SevenNet-0 (machine-learned potential) gives AuCu2Al3 [No. 123] an E_f of -0.2 eV atom⁻¹.
DFT (r2SCAN) predicts that TiNb3Co7Cu [No. 160] (remark: doubtful: it includes the strain energy of another functional's geometry) has an E_f of 0.0 eV atom⁻¹.
DFT (r2SCAN) predicts that Ba3CdO4 [No. 38] has an E_f of -2.3 eV atom⁻¹.
DFT (r2SCAN) predicts that ScPtAg2 [No. 123] has an E_f of -0.5 eV atom⁻¹.